{"formula": "monolayer PtTe₂ stacked on monolayer WSeS", "xc": "r2SCAN+rVV10 with HSE06 band edges", "remark": "this method failed a lab check: barrier for holes", "VBM of the bottom layer relative to the top layer [eV]": -1.27}
{"formula": "monolayer HfSe₃ stacked on monolayer HfS₂", "xc": "r2SCAN+rVV10 with HSE06 band edges", "remark": "this method failed a lab check: barrier for holes", "VBM of the bottom layer relative to the top layer [eV]": -1.15}
{"formula": "MoSeS on MoTeS", "xc": "r2SCAN+rVV10 with HSE06 band edges", "remark": "this method failed a lab check: barrier for holes", "VBM of the bottom layer relative to the top layer [eV]": 0.0770}
{"formula": "monolayer CF stacked on monolayer PtS₂", "xc": "r2SCAN+rVV10 with HSE06 band edges", "remark": "this method failed a lab check: barrier for holes", "VBM of the bottom layer relative to the top layer [eV]": 2.07}
{"formula": "monolayer GeS stacked on monolayer SnS", "xc": "r2SCAN+rVV10 with HSE06 band edges", "remark": "this method failed a lab check: barrier for holes", "VBM of the bottom layer relative to the top layer [eV]": 0.351}
{"formula": "monolayer phosphorene stacked on monolayer In2Se3-oct", "xc": "r2SCAN+rVV10 with HSE06 band edges", "remark": "unreliable, as it has next to no gap; this method failed a lab check: barrier for holes", "VBM of the bottom layer relative to the top layer [eV]": -1.18}
{"formula": "Bi2Te2S on BiOBr", "xc": "r2SCAN+rVV10 with HSE06 band edges", "remark": "this method failed a lab check: barrier for holes", "VBM of the bottom layer relative to the top layer [eV]": -2.29}
{"formula": "monolayer In2Se3-tet stacked on monolayer GaGeTe", "xc": "r2SCAN+rVV10 with HSE06 band edges", "remark": "this method failed a lab check: barrier for holes", "VBM of the bottom layer relative to the top layer [eV]": 0.103}
{"formula": "monolayer PdS₂ stacked on monolayer MoSeTe", "xc": "r2SCAN+rVV10 with HSE06 band edges", "remark": "this method failed a lab check: barrier for holes", "VBM of the bottom layer relative to the top layer [eV]": 1.16}
{"formula": "monolayer WTeSe stacked on monolayer PtTe₂", "xc": "r2SCAN+rVV10 with HSE06 band edges", "remark": "this method failed a lab check: barrier for holes", "VBM of the bottom layer relative to the top layer [eV]": 0.797}
{"formula": "WSi2N4 on SnS2", "xc": "r2SCAN+rVV10 with HSE06 band edges", "remark": "this method failed a lab check: barrier for holes", "VBM of the bottom layer relative to the top layer [eV]": -1.69}
{"formula": "In2Se3-oct on MoTe2", "xc": "r2SCAN+rVV10 with HSE06 band edges", "remark": "unreliable, as it has next to no gap; this method failed a lab check: barrier for holes", "VBM of the bottom layer relative to the top layer [eV]": 1.29}